When Ba$_{2}$Cu$_{4}$Sn$_{3}$Bi (No. 115) is calculated with GGA-PBEsol, the average volume per atom is 23.3 A^3/atom.

We ran PET-OMat-S (machine-learned potential) on RePd7Pt (Imm2) and found that its average volume per atom is 15.2 A^3/atom.

When CoIr3Ge2 (P-6m2) (at 2 GPa) is calculated with PET-OMAD-S (machine-learned potential), the average volume per atom is 13.4 A^3/atom.

We ran r²SCAN on Cr3AlN2 (P63/mmc) and found that its average volume per atom is 10.8 A^3/atom.

When tin ditelluride (SnTe$_{2}$) (No. 186) is calculated with rev-vdW-DF2, the average volume per atom is 31.4 A^3/atom.

We ran r²SCAN+SOC on Zr$_{3}$W$_{2}$ (No. 139) ([001] axis strained uniaxially by -1.6%) and found that its average volume per atom is 19.7 A^3/atom.

We ran HSE on MgPbP2 (I-42d) (+1.6% uniaxial strain along [001]) and found that its average volume per atom is 26.3 A^3/atom.

When SrFe2S6 (P-31m) is calculated with r²SCAN, the average volume per atom is 20.8 A^3/atom.

When Au$_{2}$GeSe$_{3}$ (No. 36) is calculated with SevenNet-l3i5+D3(BJ) (machine-learned potential), the average volume per atom is 24.1 A^3/atom.

We ran SevenNet-0 (machine-learned potential) on Hf5ZrSn2Ge (Amm2) (+1.2% uniaxial strain along [010]) and found that its average volume per atom is 21.6 A^3/atom.

When NbTa$_{2}$W$_{5}$ (No. 6) is calculated with HSE03, the average volume per atom is 16.5 A^3/atom.

When ScBi$_{2}$SeS$_{3}$Cl (No. 8) ((001) in-plane biaxial strain of -0.75%) is calculated with HSE (remark: doubtful: a label or description may not fit the structure that was computed), the average volume per atom is 25.1 A^3/atom.